compound	space group	functional	result
HfAuZn3	Pnma	DFT (r2SCAN)	nearest neighbours (Au–Zn) 2.59 Å; nearest neighbours (Zn–Zn) 2.64 Å; nearest neighbours (Hf–Zn) 2.86 Å
monoclinic V2P5O16	P2/c, monoclinic	r²SCAN+U	nearest neighbours (P–O) 1.49 Å; nearest neighbours (V–O) 1.88 Å
triclinic C4H9NOS2	P-1, triclinic	r²SCAN+rVV10	nearest neighbours (H–O) 0.99 Å; nearest neighbours (C–H) 1.09 Å; nearest neighbours (O–N) 1.44 Å; nearest neighbours (C–S) 1.80 Å
orthorhombic Mg3Ca2Ba2	Cmmm, orthorhombic	DFT (r2SCAN)	nearest neighbours (Ca–Mg) 3.44 Å; nearest neighbours (Ba–Mg) 3.75 Å
Y2VCoSi2C	Cm	DFT (r2SCAN)	nearest neighbours (Co–C) 1.86 Å; nearest neighbours (V–C) 1.86 Å; nearest neighbours (Co–Si) 2.31 Å; nearest neighbours (Y–C) 2.55 Å
trigonal Pd2CaBaP2	P-3m1, trigonal	DFT (r2SCAN)	nearest neighbours (Pd–P) 2.39 Å; nearest neighbours (Ca–Pd) 3.13 Å; nearest neighbours (Ba–P) 3.39 Å
monoclinic Cu8Cs3Se6	C2/m, monoclinic	DFT (r2SCAN)	nearest neighbours (Cu–Se) 2.36 Å; nearest neighbours (Cs–Se) 3.55 Å
KCdCrCl6	P-31c	r²SCAN+U+rVV10	nearest neighbours (Cr–Cl) 2.36 Å; nearest neighbours (Cd–Cl) 2.62 Å; nearest neighbours (K–Cl) 3.07 Å